First-principles data

Compound & System & Theory & Mean partial charge from Bader analysis on the oxygen attached to it before momentum transfer [e] \\
\hline
reconstructed m-HfO$_2$(001) (initially bare) with 5.7 per nm² of O→2 F substitutions & recoil ejection of HfF4 from the surface, whole-group outward normal kick of HfF$_4$ (shared ligands counted), surface bonds 3 Hf-O + 3 F-Hf, Hf depth 1.69 Å below the highest atom, 1.06 nm² cell at 0 K & DFT (r2SCAN) & -1.33 \\